Zr2NiRh [P2_1/m, #11] by DFT-r2SCAN -> 450 nm reflectance 48 %, 550 nm reflectance 55 %, 633 nm reflectance 58 %, 650 nm reflectance 59 %